Calculated properties

With PBE, we obtain for TiSe2O6 (space group P21/c) (-1.5% biaxial strain in the (100) plane) a longest distance from Ti to its first shell of neighbours of 1.988 Å and a strain normal to the (100) plane of 0.735 %.

With PBE, we obtain for Ti3CuAl2 (space group P2/m) (-1% biaxial strain in the (001) plane) a longest distance from Ti to its first shell of neighbours of 2.832 Å and a strain normal to the (001) plane of 0.680 %.

Calculations on ordered Hf0.5Ti0.5O2 (space group C2, #5) (under biaxial strain of +2% in the (001) plane) with PBEsol yield a longest distance from Ti to its first shell of neighbours of 2.157 Å and a strain normal to the (001) plane of -2.300 %.

Calculations on Ir2W3Ti3 (space group Pmm2, #25) (under biaxial strain of -2.4% in the (001) plane) with r²SCAN yield a longest distance from Ti to its first shell of neighbours of 3.065 Å and a strain normal to the (001) plane of 1.482 %.

With PBE, we obtain for TiZr2HfN4 (space group Pmm2, #25) (+1.5% [100] uniaxial strain) a longest distance from Ti to its first shell of neighbours of 2.253 Å and a mean transverse strain of -0.395 %.

Calculations on Ti2RuIrO8 (space group Cmm2) (-1% uniaxial strain along [010]) with PBE yield a longest distance from Ti to its first shell of neighbours of 2.047 Å and a mean transverse strain of 0.271 %.

Calculations on TiTa2C3 (space group Immm, #71) (under biaxial strain of -1.5% in the (010) plane) with PBE yield a longest distance from Ti to its first shell of neighbours of 2.229 Å and a strain normal to the (010) plane of 0.497 %.

Calculations on orthorhombic TiNiSi (space group Pnma) (at 6 GPa) with PBE yield a longest distance from Ti to its first shell of neighbours of 2.868 Å and a change in volume of -3.170 %.

Calculations on B27 TiSi (-3.6% [100] uniaxial strain) with LDA yield a longest distance from Ti to its first shell of neighbours of 2.679 Å and a mean transverse strain of 1.011 %.

Calculations on VTi4CN4 (space group Immm, #71) with r²SCAN yield a longest distance from Ti to its first shell of neighbours of 2.149 Å.

Calculations on ordered Zr0.25Ti0.75Si (space group Pmmm, #47) (-1% [100] uniaxial strain) with PBEsol yield a longest distance from Ti to its first shell of neighbours of 2.927 Å and a mean transverse strain of 0.408 %.

Calculations on MoTi (space group Cmmm, #65) (+2% [001] uniaxial strain) with LDA yield a longest distance from Ti to its first shell of neighbours of 3.129 Å and a mean transverse strain of -0.722 %.

With PBE, we obtain for SnTi2Ba3O9 (space group Cmmm, #65) (under biaxial strain of -2% in the (001) plane) a longest distance from Ti to its first shell of neighbours of 2.075 Å and a strain normal to the (001) plane of 1.517 %.

Calculations on NiTi7Si8 (space group Pm, #6) (under biaxial strain of +1.2% in the (001) plane) with r²SCAN yield a longest distance from Ti to its first shell of neighbours of 2.798 Å and a strain normal to the (001) plane of -1.135 %.

With PBE, we obtain for Ti3Sn (space group Cmcm) (+2% biaxial strain in the (010) plane) a longest distance from Ti to its first shell of neighbours of 2.985 Å and a strain normal to the (010) plane of -2.986 %.

With r²SCAN, we obtain for ordered Hf0.25Ti0.75O2 (space group Cmmm, #65) (under biaxial strain of -1.5% in the (100) plane) a longest distance from Ti to its first shell of neighbours of 1.978 Å and a strain normal to the (100) plane of 0.591 %.

Calculations on Ti2Nb2MoN5 (space group Cm) (+1.2% biaxial strain in the (001) plane) with PBEsol yield a longest distance from Ti to its first shell of neighbours of 2.169 Å and a strain normal to the (001) plane of -0.904 %.

Calculations on Ti3W4 (space group Fmmm) (-1.6% uniaxial strain along [001]) with PBE yield a longest distance from Ti to its first shell of neighbours of 3.337 Å and a mean transverse strain of 0.517 %.

With PBEsol, we obtain for NbW2TiO8 (space group P2/m, #10) (under biaxial strain of +1% in the (010) plane) a longest distance from Ti to its first shell of neighbours of 2.025 Å and a strain normal to the (010) plane of -0.860 %.

With PBE, we obtain for ordered Zr0.5Ti0.5Si2 (space group Amm2, #38) (under biaxial strain of +0.5% in the (001) plane) a longest distance from Ti to its first shell of neighbours of 2.800 Å and a strain normal to the (001) plane of -0.402 %.

With r²SCAN, we obtain for Ti3NbSi2Ge2 (space group Pmmm) (at 8 GPa) a longest distance from Ti to its first shell of neighbours of 2.918 Å and a change in volume of -5.373 %.

With r²SCAN, we obtain for Ti2CuAl (space group Cmmm) (+3.6% uniaxial strain along [100]) a longest distance from Ti to its first shell of neighbours of 2.850 Å and a mean transverse strain of -1.295 %.

Calculations on HfTi2NiSi4 (space group Pm) (+0.75% biaxial strain in the (100) plane) with r²SCAN yield a longest distance from Ti to its first shell of neighbours of 2.754 Å and a strain normal to the (100) plane of -0.573 %.

With r²SCAN, we obtain for TiWO5 (space group Pmn21) (at 15 GPa) a longest distance from Ti to its first shell of neighbours of 1.697 Å and a change in volume of -7.649 %.

With PBE+D3(BJ), we obtain for MoTiSe4 (space group Pmma, #51) (at 3 GPa) a longest distance from Ti to its first shell of neighbours of 2.566 Å and a change in volume of -4.954 %.

With PBEsol, we obtain for TaTi (space group Cmmm, #65) a longest distance from Ti to its first shell of neighbours of 2.808 Å.

Calculations on WTiO4 (space group Cmmm) (+2% uniaxial strain along [010]) with PBEsol yield a longest distance from Ti to its first shell of neighbours of 2.037 Å and a mean transverse strain of -0.338 %.

With PBE, we obtain for ordered TiSe0.5S0.5 (space group Imm2, #44) a longest distance from Ti to its first shell of neighbours of 2.563 Å.

With PBEsol, we obtain for ZrTi2CrC4 (space group C2/m) (+1% biaxial strain in the (001) plane) a longest distance from Ti to its first shell of neighbours of 2.208 Å and a strain normal to the (001) plane of -0.578 %.

Calculations on TiZr2Hf2N5 (space group Immm, #71) with PBEsol yield a longest distance from Ti to its first shell of neighbours of 2.238 Å.

Calculations on MoTi4N5 (space group C2/m, #12) (under biaxial strain of -2% in the (001) plane) with PBEsol yield a longest distance from Ti to its first shell of neighbours of 2.181 Å and a strain normal to the (001) plane of 1.465 %.

Calculations on Ti2SrBaO6 (space group Cm, #8) (-1% [010] uniaxial strain) with PBEsol yield a longest distance from Ti to its first shell of neighbours of 2.135 Å and a mean transverse strain of 0.389 %.